Simulation summary

[DFT-PBEsol] MnP-type NiSi: electronic density of states near the Fermi level (within about 0.2 eV) = 0.244 states/eV per atom
[rev-vdW-DF2] TaMo2ReS8 (Pmm2, orthorhombic), -0.5% biaxial strain in the (010) plane: volume per atom = 17.7 Å3/atom